DFT results

bixbyite diindium trioxide (space group Ia-3), (W_In–V_In) defect complex, charge +1, spin 1/2, on the In site with 6 O at a mean 2.18 Å and the In site with 6 O at a mean 2.19 Å, about C1 symmetry, nucleus: In with 6 O at 2.15 to 2.20 Å, 4.51 Å from the atom with the most spin by DD-PBE0 on HSE06 geometries (remark: this charge is never the stable one; the isotropic part lacks core polarization) → isotropic hyperfine coupling constant a_iso for ¹¹⁵In -21.1 MHz, b(¹¹⁵In) (A∥ = a + 2b) 1.13 MHz